{"compound": "In-Ga-Zn oxide (amorphous, 2:3:1 metal atomic ratio)", "system": "O atom (bonded to 2 In, 1 Ga and 1 Zn; 2.60 Å from the defect) at interstitial H (charge -1; as H on metal; nearest metals Ga at 1.6 Å, In at 2.0 Å, Zn at 3.0 Å, Ga at 3.1 Å and In at 3.5 Å)", "method": "LAK on r2SCAN geometries", "remark": "such values missed their lab check; a learned potential made the glass; usually not the lowest form at this charge; includes a lasting rearrangement of the glass", "¹⁷O quadrupole coupling C_Q (eQV_zz/h) [MHz]": -2.90}
{"compound": "In-Ga-Zn oxide (amorphous, 3:1:1 metal atomic ratio)", "system": "O atom (bonded to 3 In at 2.08 to 2.13 Å) (the lower in coupling of 2 such), defect-free, melt-quenched sample 8", "method": "DFT-r2SCAN", "remark": "such values missed their lab check; a learned potential made the glass", "¹⁷O quadrupole coupling C_Q (eQV_zz/h) [MHz]": 4.94, "quadrupolar asymmetry": 0.78}
{"compound": "amorphous In-Ga-Zn oxide (In:Ga:Zn = 1:3:6)", "system": "O atom (bonded to 1 In, 1 Ga and 1 Zn at 1.82 to 2.12 Å) (the higher in coupling of 2 such), defect-free, quenched sample 8", "method": "HSE06 on r2SCAN geometries", "remark": "such values missed their lab check; a learned potential made the glass", "¹⁷O quadrupole coupling C_Q (eQV_zz/h) [MHz]": 4.11}
{"compound": "Ga-Zn-O in the amorphous phase (Ga:Zn at. ratio 5:1)", "system": "O atom (bonded to 3 Ga; 3.78 Å from the defect) at an O vacancy (charge +2; the missing O was bonded to 2 Ga and 1 Zn; nearest metals Ga at 2.1 Å, Ga at 2.5 Å, Zn at 2.6 Å, Ga at 2.9 Å and Ga at 3.3 Å)", "method": "DFT-r2SCAN", "remark": "such values missed their lab check; a learned potential made the glass; includes a lasting rearrangement of the glass; the sign means little, as η is near 1", "¹⁷O quadrupole coupling C_Q (eQV_zz/h) [MHz]": 4.20, "quadrupolar asymmetry": 0.97}